Calculated properties

| Formula | Space group | Case | Theory | Remark | Magnetic moment [μB/atom] |
|---|---|---|---|---|---|
| Co3Ru3Ge2Si | P-62m | - | optPBE-vdW | - | 0.62 |
| Mg2FeGa3 | P63/mmc, no. 194 | - | HSE03 | - | 0.37 |
| Ca2CuFeO3Se(1 0 0) slab | P4/nmm, no. 129 | 5.7 Å film | HSE06 | - | 0.62 |
| Mn3Co5Ni2(1 1 0) slab | P4/mmm, no. 123 | 3.4 Å film | PBEsol+SOC | not the ground state | 2.14 |
| Cr3S4-type tricobalt tetraselenide | - | - | HISS | - | 0.43 |
| manganese aluminum | - | (100)-oriented film, about 8 Å thick (on the ordered crystal's own axes) | r2SCAN | - | 1.55 |
| Mo3MnRu2 | P4/mmm, no. 123 | - | r2SCAN | - | 0.49 |
| CsCuF3 | P4/mbm | (101) surface, 6.7 Å film | r2SCAN | - | 0.20 |
| Hf4MnFe3 | P4/mmm | (110) surface, 8.8 Å film | PBEsol | - | 0.37 |
| WPtNi | I4mm | (100) surface, 6.8 Å film | r2SCAN | - | 0.12 |
| Cu2AlFeS4 | I-4, no. 82 | - | HSE06 | - | 0.62 |
| MnAu3(1 0 0) slab | I4/mmm, no. 139 | 6.0 Å film | BEEF-vdW | - | 1.08 |
| CrPd4(0 0 1) slab | I4/m, no. 87 | 3.9 Å film | r2SCAN | not the ground state | 0.71 |
| VO2 | I4/m | - | LDA | - | 0.33 |
| ScMnGe(1 0 0) slab | P4/nmm, no. 129 | 9.5 Å film | BEEF-vdW | - | 0.70 |
| CrAl2 | - | (001)-oriented film, about 12 Å thick | HSE06 | - | 1.13 |